Simulation summary

Task: estimate the HSE06 result for a Si dangling bond (backed by three Si) with B in place of the Si near the interface of nitrided SiO2 on Si(001) (in the silicon, 1.4 Å away from interface 1) (remark: one site in one model; shallow levels aren't counted).
Answer: stable charge with the Fermi level at the VBM of Si 0.00 e and stable charge with the Fermi level at the CBM of Si -1 e